Simulation summary

| Crystal | Space group | Method | Largest atomic moment [μB] | Magnetisation [T] | Size of the spin polarisation at Fermi level [%] |
|---|---|---|---|---|---|
| Tc5Sr4O15 | R-3m | r2SCAN | 1.33 | 0.00 | 0.00 |